Within r2SCAN meta-GGA, neutral antisite nickel on the cobalt sublattice (Ni_Co) in SrCoNiP2 (space group I-4m2) (25-atom supercell) is found to have an electronic DOS in a window of about ±0.4 eV centered on the Fermi energy of 0.578 states/eV per atom, a spin polarization ratio near the Fermi energy of -4.23 %, a cell spin magnetic moment of 5.477 μB and a maximum local spin moment of 1.025 μB. Within r2SCAN meta-GGA, lithium incorporated on the nickel sublattice (Li_Ni) in PtNi3 (space group P6_3/mmc) (substitution level 1/18) is found to have an electronic DOS in a window of about ±0.4 eV centered on the Fermi energy of 1.068 states/eV per atom, a spin polarization ratio near the Fermi energy of -70.12 %, a cell spin magnetic moment of 15.96 μB and a maximum local spin moment of 0.899 μB. Within BEEF-vdW, germanium incorporated on the palladium sublattice (Ge_Pd) in beta-PdCu (substitution level 1/16) (remark: doubtful) is found to have an electronic DOS in a window of about ±0.4 eV centered on the Fermi energy of 0.608 states/eV per atom. Within DFT (PBEsol), In substituting for Hf in FeHfF6 (space group Fm-3m) (1 in 4) is found to have an electronic DOS in a window of about ±0.4 eV centered on the Fermi energy of 0.402 states/eV per atom, a spin polarization ratio near the Fermi energy of -100 %, a cell spin magnetic moment of 17 μB and a maximum local spin moment of 3.527 μB. Ta substituting for Zr in HfZr2TiSi8 (space group Amm2) (25% Ta) was studied in r2SCAN meta-GGA, where its electronic DOS in a window of about ±0.4 eV centered on the Fermi energy equals 0.307 states/eV per atom. Zr2PdAu3 (space group P4mm) was studied in WC, where its electronic DOS in a window of about ±0.4 eV centered on the Fermi energy equals 0.435 states/eV per atom. A neutral zinc vacancy (V_Zn) (site 1 of 2) in TiRh4Zn2Ge (space group P4/mmm) (32-atom supercell) was studied in r2SCAN meta-GGA, where its electronic DOS in a window of about ±0.4 eV centered on the Fermi energy equals 0.239 states/eV per atom. Within OFR2, arsenic incorporated on the aluminum sublattice (As_Al) in full-Heusler Co2FeAl (substitution level 1/8) is found to have an electronic DOS in a window of about ±0.4 eV centered on the Fermi energy of 0.321 states/eV per atom, a spin polarization ratio near the Fermi energy of 18.97 %, a cell spin magnetic moment of 41.99 μB and a maximum local spin moment of 2.824 μB. Nb6PtGe (space group Pm-3) was studied in r2SCAN meta-GGA, where its electronic DOS in a window of about ±0.4 eV centered on the Fermi energy equals 1.166 states/eV per atom. Within HISS, Nb3Hg2 (space group I4/mmm) is found to have an electronic DOS in a window of about ±0.4 eV centered on the Fermi energy of 0.384 states/eV per atom. Within DFT (PBEsol), Mn substituting for Ti (site 5 of 5) in Ti7VSi8 (space group Pmmm) (1 in 14) is found to have an electronic DOS in a window of about ±0.4 eV centered on the Fermi energy of 0.658 states/eV per atom, a spin polarization ratio near the Fermi energy of 0.67 %, a cell spin magnetic moment of 2.649 μB and a maximum local spin moment of 2.328 μB. A neutral Al-on-Ir antisite in IrCuAl6 (space group P4/mmm) (32-atom cell) was studied in HSE06 hybrid DFT, where its electronic DOS in a window of about ±0.4 eV centered on the Fermi energy equals 0.300 states/eV per atom. A neutral oxygen vacancy (V_O) (next to 1 Fe) in YFe2O4 (space group C2/m) (28-atom supercell) was studied in DFT (PBEsol) (remark: doubtful: a label or description may not fit the structure that was computed), where its electronic DOS in a window of about ±0.4 eV centered on the Fermi energy equals 0.527 states/eV per atom, its spin polarization ratio near the Fermi energy equals -8.50 %, its cell spin magnetic moment equals 0.461 μB and its maximum local spin moment equals 3.355 μB. Ga3Al3N5As (space group P3m1) was studied in MVS, where its electronic DOS in a window of about ±0.4 eV centered on the Fermi energy equals 0.086 states/eV per atom. BaCa2Mg (space group C2/m) was studied in r2SCAN+SOC, where its electronic DOS in a window of about ±0.4 eV centered on the Fermi energy equals 1.052 states/eV per atom. Within DFT-LDA, neutral antisite aluminum on the magnesium sublattice (Al_Mg) (next to 1 Al, 1 Cu and 10 Mg) in Mg14CuAl (space group P-6m2) (48-atom supercell) is found to have an electronic DOS in a window of about ±0.4 eV centered on the Fermi energy of 0.316 states/eV per atom. Within r2SCAN meta-GGA, bismuth incorporated on the tin sublattice (Bi_Sn) in TiRuIrSn (space group I-4m2) (substitution level 1/8) is found to have an electronic DOS in a window of about ±0.4 eV centered on the Fermi energy of 0.329 states/eV per atom. Within vdW-DF3-opt1, gold incorporated on the silver sublattice (Au_Ag) in Ca4Ag2ZnGa (space group R-3m) (substitution level 1/8) is found to have an electronic DOS in a window of about ±0.4 eV centered on the Fermi energy of 0.654 states/eV per atom. Within HSE06 hybrid DFT, cobalt incorporated on the nickel sublattice (Co_Ni) (next to 8 Ni and 4 Pt) in PtNi2 (space group C2/m) (substitution level 1/24) is found to have an electronic DOS in a window of about ±0.4 eV centered on the Fermi energy of 0.319 states/eV per atom, a spin polarization ratio near the Fermi energy of -34.35 %, a cell spin magnetic moment of 29.93 μB and a maximum local spin moment of 2.246 μB. Within HSE06 hybrid DFT, a neutral C interstitial in LaRhPdSbAs (space group P4/nmm) (30-atom cell) is found to have an electronic DOS in a window of about ±0.4 eV centered on the Fermi energy of 0.323 states/eV per atom. Within HSE12, L10 AuCu (space group P4/mmm) is found to have an electronic DOS in a window of about ±0.4 eV centered on the Fermi energy of 0.222 states/eV per atom. Pt2Cu3Al4 (space group P2/m) was studied in HISS, where its electronic DOS in a window of about ±0.4 eV centered on the Fermi energy equals 0.264 states/eV per atom. ZrRhP (space group Pnma) was studied in DFT (PBEsol), where its electronic DOS in a window of about ±0.4 eV centered on the Fermi energy equals 0.278 states/eV per atom. Nb9AlB17 (space group C2/m) (close dopant pair) was studied in HSE06 hybrid DFT, where its electronic DOS in a window of about ±0.4 eV centered on the Fermi energy equals 0.292 states/eV per atom. Cobalt incorporated on the nickel sublattice (Co_Ni) (next to 9 Ni and 3 Pd) in PtPdNi2 (space group R-3m) (doped with 6.25% cobalt) was studied in DFT (PBEsol), where its electronic DOS in a window of about ±0.4 eV centered on the Fermi energy equals 1.466 states/eV per atom, its spin polarization ratio near the Fermi energy equals -45.25 %, its cell spin magnetic moment equals 14.27 μB and its maximum local spin moment equals 1.976 μB. Within HSE03, Sc3BC3 (space group P4/mmm) is found to have an electronic DOS in a window of about ±0.4 eV centered on the Fermi energy of 0.189 states/eV per atom. Within r2SCAN meta-GGA, Ag3ScBi2 (space group C2/m) (remark: doubtful: the average over energy may be far from the value at the Fermi level itself, and can even change the other way) is found to have an electronic DOS in a window of about ±0.4 eV centered on the Fermi energy of 0.278 states/eV per atom. Ti2NbWCu2 (space group P4mm) was studied in HSE06 hybrid DFT, where its electronic DOS in a window of about ±0.4 eV centered on the Fermi energy equals 0.595 states/eV per atom and its mixing enthalpy with respect to P4/nmm TiWCu and P4/nmm TiNbCu equals 8.399 meV/atom. Neutral antisite palladium on the zinc sublattice (Pd_Zn) (4-fold site) in Sr2Pd2Zn3 (space group C2/m) (28-atom supercell) was studied in DFT (PBEsol), where its electronic DOS in a window of about ±0.4 eV centered on the Fermi energy equals 0.436 states/eV per atom. Cu2ZnGeS2Te2 (space group Fmm2) was studied in HSE06 hybrid DFT, where its electronic DOS in a window of about ±0.4 eV centered on the Fermi energy equals 0.023 states/eV per atom. Within DFT (PBEsol), a neutral silicon vacancy (V_Si) (site 5 of 6) in GeSi6C6Sn (space group Cm) (28-atom supercell) is found to have an electronic DOS in a window of about ±0.4 eV centered on the Fermi energy of 0.063 states/eV per atom. Within r2SCAN+rVV10, LaIrCoO6 (space group P312) (remark: doubtful: the average over energy may be far from the value at the Fermi level itself, and can even change the other way) is found to have an electronic DOS in a window of about ±0.4 eV centered on the Fermi energy of 0.354 states/eV per atom.